| Crystal | Space group | Functional | Result |
|---|---|---|---|
| ZrTi3S4Se4 | Cm, no. 8 | r2SCAN+D3(BJ) | volumetric mass density 4.330 g/cm^3; average nearest-neighbor distance 2.478 angstrom; unit cell dimension a 24.73 angstrom; cell length b 3.544 angstrom; lattice parameter c 6.131 angstrom; angle β between the conventional lattice vectors a and c 104.3 degrees |
| La3Y2GaSe4 | Cm, no. 8 | DFT-PBEsol | volumetric mass density 6.228 g/cm^3; average nearest-neighbor distance 2.916 angstrom; unit cell dimension a 13.28 angstrom; cell length b 5.927 angstrom; lattice parameter c 9.383 angstrom; angle β between the conventional lattice vectors a and c 134.9 degrees |
| Hf4CN | I-4m2 | DFT-r2SCAN | volumetric mass density 12.85 g/cm^3; average nearest-neighbor distance 2.235 angstrom; mean bond length at the Hf site for 3-fold coordination 2.244 angstrom |
| Mg2ZnCoF8 | P-1, no. 2 | DFT-r2SCAN | volumetric mass density 4.033 g/cm^3; average nearest-neighbor distance 1.984 angstrom; unit cell dimension a 4.658 angstrom; cell length b 5.576 angstrom; lattice parameter c 5.576 angstrom; mean bond length at the Mg site for 6-fold coordination 1.984 angstrom |